amorphous InGaZnO4, O atom (bonded to 1 In, 1 Ga and 2 Zn at 1.82 to 2.43 Å), defect-free, quenched sample 3 by HSE06 on r2SCAN geometries (remark: such values missed their lab check; a learned potential made the glass) → quadrupole coupling C_Q of ¹⁷O 4.17 MHz